First-principles data

Formula  System  Theory  Remark  Interaction energy at a separation of 0.8 Å [eV]  Interaction energy at a separation of 0.9 Å [eV]
As–Ta pair (neutral atoms, isolated)  lowest electronic state found, relative to the separate atoms  scalar-relativistic PBE0  not checked against measurements  481.5  294.7